With HSE06 hybrid DFT, we obtain for Sr_Ga in wurtzite GaN (charge 0, spin 1/2, about Cs symmetry, nucleus: Ga with 4 N at 1.93 to 1.95 Å, 4.61 Å from the atom with the most spin, mean of 2 alike) (remark: rough, as it's sensitive to the k-mesh; the isotropic part lacks core polarization) a principal value of A(⁶⁹Ga) closest to zero of 3.93 MHz, a ⁶⁹Ga principal hyperfine coupling constant (second largest in magnitude) of -5.30 MHz and a largest-magnitude principal value of the ⁶⁹Ga hyperfine tensor of -5.46 MHz.

With HSE06 hybrid DFT, we obtain for the Mg_Al–Ga_Al center in corundum (Al2O3) (charge +2, spin 3/2, about C1 symmetry, nucleus: Ga with 6 O at 1.87 to 2.08 Å, part of the defect, 4.92 Å from the atom with the most spin) (remark: the isotropic part lacks core polarization) a principal value of A(⁶⁹Ga) closest to zero of -2.67 MHz, a ⁶⁹Ga principal hyperfine coupling constant (second largest in magnitude) of -3.62 MHz and a largest-magnitude principal value of the ⁶⁹Ga hyperfine tensor of -3.63 MHz.

With HSE06 hybrid DFT, we obtain for the Si_Ga–Ca_Ga center in β-Ga2O3 (charge +1, spin 1/2, on the Ga site with 4 O at a mean 1.84 Å and the Ga site with 6 O at a mean 2.00 Å, about C1 symmetry, nucleus: Ga with 6 O at 1.93 to 2.06 Å, 2.06 Å from the atom with the most spin) (remark: the isotropic part lacks core polarization) a principal value of A(⁶⁹Ga) closest to zero of -45.1 MHz, a ⁶⁹Ga principal hyperfine coupling constant (second largest in magnitude) of -46.0 MHz and a largest-magnitude principal value of the ⁶⁹Ga hyperfine tensor of -47.4 MHz.